{"compound": "HFeSe2", "space_group": "Pnnm", "system": "-2% biaxial strain in the (001) plane", "method": "GGA-PBE", "remark": "doubtful", "density of states N(E) averaged over approximately E_F ± 0.2 eV [states/eV per atom]": 0.374, "spin polarisation of the electronic states near the Fermi level [%]": 12.18}
{"compound": "TaNbAsP", "space_group": "Pmm2", "method": "GGA-PBEsol", "remark": "doubtful", "density of states N(E) averaged over approximately E_F ± 0.2 eV [states/eV per atom]": 0.106}
{"compound": "Hf3NbN4", "space_group": "C2/m, monoclinic", "method": "GGA-PBE", "density of states N(E) averaged over approximately E_F ± 0.2 eV [states/eV per atom]": 0.316}
{"compound": "Co2RuSi", "space_group": "Fm-3m, cubic", "system": "at the lattice parameters of Co2MnSi", "method": "LDA", "density of states N(E) averaged over approximately E_F ± 0.2 eV [states/eV per atom]": 1.583, "maximum spin magnetic moment on a single atom [μ_B]": 0.966}
{"compound": "ordered Cd0.5Hg0.5Te", "space_group": "P4/mmm, tetragonal", "method": "r2SCAN+rVV10", "density of states N(E) averaged over approximately E_F ± 0.2 eV [states/eV per atom]": 0.445, "Fermi velocity averaged over the Fermi surface [10⁵ m/s]": 6.523, "shear modulus (VRH average) [GPa]": 23.04, "E_Hill [GPa]": 60.96, "C11 [GPa]": 89.50, "C12 [GPa]": 47.83}
{"compound": "ZnY6Ag", "space_group": "P-6m2, hexagonal", "system": "at the lattice parameters of MgY6Ag", "method": "r²SCAN", "density of states N(E) averaged over approximately E_F ± 0.2 eV [states/eV per atom]": 1.000}
{"compound": "CsCl-type VRu", "method": "LDA", "density of states N(E) averaged over approximately E_F ± 0.2 eV [states/eV per atom]": 1.477, "Fermi velocity averaged over the Fermi surface [10⁵ m/s]": 3.204, "maximum spin magnetic moment on a single atom [μ_B]": 0.000}
{"compound": "NiCu", "space_group": "Pm-3m", "method": "LDA", "remark": "doubtful", "density of states N(E) averaged over approximately E_F ± 0.2 eV [states/eV per atom]": 1.228, "total energy with respect to the P-6m2 structure [meV/atom]": 53.57}
{"compound": "TaSnS2Se2", "space_group": "P3m1, trigonal", "system": "(0001)-plane biaxial strain: -2.4%, cell clamped out of plane", "method": "PBE+D3(BJ)", "density of states N(E) averaged over approximately E_F ± 0.2 eV [states/eV per atom]": 0.296, "mean in-plane normal stress in the tension-positive convention [GPa]": -4.466}
{"compound": "NbSn2STe4Se", "system": "sheet", "method": "GGA-PBEsol", "remark": "doubtful", "density of states N(E) averaged over approximately E_F ± 0.2 eV [states/eV per atom]": 0.262}
{"compound": "δ-WN", "space_group": "P-6m2", "system": "-3% biaxial strain in the (0001) plane", "method": "GGA-PBE", "density of states N(E) averaged over approximately E_F ± 0.2 eV [states/eV per atom]": 0.511, "Fermi velocity averaged over the Fermi surface [10⁵ m/s]": 7.299, "energy difference ΔE with respect to the unstrained lattice [meV/atom]": 40.33, "mean in-plane normal stress in the tension-positive convention [GPa]": -22.05}
{"compound": "TaWAs2Cl2", "space_group": "P-6m2, hexagonal", "system": "under 6 GPa", "method": "r2SCAN+D3(BJ)", "density of states N(E) averaged over approximately E_F ± 0.2 eV [states/eV per atom]": 0.463}